{"compound": "α-cristobalite SiO₂(101) at a hydroxyl coverage of 4.9 nm⁻² (one OH per silanol Si)", "system": "reaction O-Sn(iPr)(NMe2)2* + H2O → O-Sn(iPr)(NMe2)(OH)* + HNMe2 (co-reactant's ligand exchange; following O-H* + Sn(iPr)(NMe2)3 → O-Sn(iPr)(NMe2)2* + HNMe2; the grafted Sn is bonded to one O of the surface), slab area 1.63 nm² per cell", "method": "HSE06-D3(BJ)//r2SCAN+rVV10 with a CCSD(T) cluster correction", "remark": "not checked against measurements", "pre-reaction adsorption energy (negative = energetically favorable) [eV]": -0.65, "reaction energy from separated reactants to separated products [eV]": -0.06, "relative energy of the adsorbed product state before desorption (separated reactants = 0) [eV]": -0.66, "desorption energy of the gaseous byproduct [eV]": 0.60}
{"compound": "Si(100)-(2×1), with one H on each dimer atom", "system": "etch step Cl2(g) → Cl (held as an anion, near the surface but with no covalent bond to it) + Cl (on its neighbour Si), with the surface's Si-Si parted (the first reaction of Cl2 near the Si-Si back bond of (*Si)2(*SiH)SiCl), 1.18 nm² cell", "method": "HSE06-D3(BJ)//r2SCAN+rVV10 with a ωB97M-V cluster correction", "remark": "not checked against measurements; a structure isn't fully relaxed", "adsorption energy of the reactant in the initial state, negative when bound [eV]": -0.28, "ΔE_rxn (separated reactants → product) [eV]": 0.44}